DFT results

Crystal	Symmetry	Functional	Result
Ag₂HgGeSe₃S	Cm	r2SCAN+rVV10	electrons per atom (filled shells, Ag 4d) 9.8; band centre from the valence band top (filled shells, Ag 4d) -3.44 eV; electrons per atom (filled shells, Hg 5d) 10; band centre from the valence band top (filled shells, Hg 5d) -6.92 eV; electrons per atom (filled shells, Ge 4s) 1.3; band centre from the valence band top (filled shells, Ge 4s) -10.19 eV
ScMgAg₂	Fm3̄m	r2SCAN meta-GGA	electrons per atom (filled shells, Sc 3d) 2.0; band centre from the Fermi level (filled shells, Sc 3d) -1.69 eV; electrons per atom (filled shells, Ag 4d) 9.8; band centre from the Fermi level (filled shells, Ag 4d) -5.29 eV
InP₂S₆	R3	r2SCAN+rVV10	electrons per atom (filled shells, In 5s) 0.9; band centre from the Fermi level (filled shells, In 5s) -6.04 eV; electrons per atom (filled shells, In 5p) 1.6; electrons per atom (filled shells, P 3p) 2.9; electrons per atom (filled shells, S 3p) 4.4; band centre from the Fermi level (filled shells, S 3p) -2.28 eV
Sc₄ZnSnN₂	P6̄m2	r2SCAN meta-GGA	electrons per atom (filled shells, Sn 5p) 2.9; band centre from the Fermi level (filled shells, Sn 5p) -3.00 eV; electrons per atom (filled shells, N 2p) 4.2; band centre from the Fermi level (filled shells, N 2p) -4.21 eV
CrSnS₃	R3̄	r2SCAN+rVV10	electrons per atom (filled shells, Cr 3d) 4.7; band centre from the valence band top (filled shells, Cr 3d) -2.55 eV; electrons per atom (filled shells, Sn 5s) 1.5; band centre from the valence band top (filled shells, Sn 5s) -6.90 eV; electrons per atom (filled shells, Sn 5p) 1.8; electrons per atom (filled shells, S 3p) 4.6
Ni₃RhZn₄	Pmmm	r2SCAN meta-GGA	electrons per atom (filled shells, Ni 3d) 9.1; band centre from the Fermi level (filled shells, Ni 3d) -1.68 eV; electrons per atom (filled shells, Rh 4d) 8.8; band centre from the Fermi level (filled shells, Rh 4d) -2.47 eV; electrons per atom (filled shells, Zn 3d) 10; band centre from the Fermi level (filled shells, Zn 3d) -7.28 eV
Na2Cd(SeO4)2·2H2O	P21/c	r2SCAN meta-GGA	electrons per atom (filled shells, Cd 4d) 9.9; band centre from the valence band top (filled shells, Cd 4d) -5.66 eV; electrons per atom (filled shells, H 1s) 0.4; band centre from the valence band top (filled shells, H 1s) -6.68 eV; electrons per atom (filled shells, Se 4p) 1.4; band centre from the valence band top (filled shells, Se 4p) -5.07 eV
MgPdIn	I4mm	r2SCAN meta-GGA	electrons per atom (filled shells, Pd 4d) 9.5; band centre from the Fermi level (filled shells, Pd 4d) -3.17 eV; electrons per atom (filled shells, In 5s) 1.3; band centre from the Fermi level (filled shells, In 5s) -5.81 eV; electrons per atom (filled shells, In 5p) 2.6; band centre from the Fermi level (filled shells, In 5p) -3.09 eV
CsTiSe₂S	P1̄	r2SCAN+rVV10	electrons per atom (filled shells, Cs 5p) 6.0; band centre from the valence band top (filled shells, Cs 5p) -7.89 eV; electrons per atom (filled shells, Ti 3d) 2.7; band centre from the valence band top (filled shells, Ti 3d) -2.26 eV; electrons per atom (filled shells, Se 4p) 4.6; band centre from the valence band top (filled shells, Se 4p) -1.91 eV
Sr₄SbNTe	Cmcm	r2SCAN+rVV10	electrons per atom (filled shells, Sb 5s) 1.8; band centre from the valence band top (filled shells, Sb 5s) -8.33 eV; electrons per atom (filled shells, Sb 5p) 5.0; band centre from the valence band top (filled shells, Sb 5p) -1.43 eV; electrons per atom (filled shells, N 2p) 4.9; band centre from the valence band top (filled shells, N 2p) -1.24 eV
Mg₁₃Al₁₆	I4̄3m	r2SCAN meta-GGA	electrons per atom (filled shells, Al 3p) 2.6; band centre from the Fermi level (filled shells, Al 3p) -3.54 eV
Eu₂CdAs₂	Cmc2₁	r2SCAN+rVV10	electrons per atom (filled shells, Eu 5d) 1.6; electrons per atom (filled shells, Eu 4f) 6.9; band centre from the Fermi level (filled shells, Eu 4f) -0.35 eV; electrons per atom (filled shells, Cd 4d) 9.9; band centre from the Fermi level (filled shells, Cd 4d) -9.76 eV; electrons per atom (filled shells, As 4s) 1.5